DFT results

With DFT-LDA, we obtain for tetragonal Mn2CdSi(110) [#123] (7.7 Å thin film) (remark: doubtful: it includes the strain energy of another functional's geometry) a surface energy of 1.73 J/m2. With PET-OMat-S (machine-learned potential), we obtain for tetragonal CeAgSb2(100) [#129] (6.5 Å thin film) a surface energy of 0.81 J/m2. With MACE-MPA-0 (machine-learned potential), we obtain for trigonal Ga2NP(11-20) [#156] (7.1 Å thin film) a surface energy of 0.40 J/m2. Calculations on tetragonal ZrCuSiAs(100) [#129] (3.6 Å thin film) with PET-MAD-S 1.6 (machine-learned potential) yield a surface energy of 1.41 J/m2.